Computed values

compound & space group & case & functional & result \\
\hline
NaCl-type tin antimonide & - & +1% biaxial strain in the (001) plane & DFT (LDA) & density of states within about 0.2 eV of the Fermi level 0.453 states/eV per atom; mean Fermi velocity 13.37 10⁵ m/s; energy relative to the unstrained cell 2.775 meV/atom; mean in-plane stress, positive in tension 1.544 GPa \\
CaCoNiAs2 & I-4m2 & +2% biaxial strain in the (110) plane & RPBE & density of states within about 0.2 eV of the Fermi level 0.719 states/eV per atom; spin polarisation near the Fermi level -28.85 %; largest spin moment on one atom 0.718 μB \\
TiWAl6 & C2/m & +3% uniaxial strain along [010] & WC & density of states within about 0.2 eV of the Fermi level 0.379 states/eV per atom \\
IrNiSi4 & P4/mmm & - & DFT-r2SCAN & density of states within about 0.2 eV of the Fermi level 0.169 states/eV per atom \\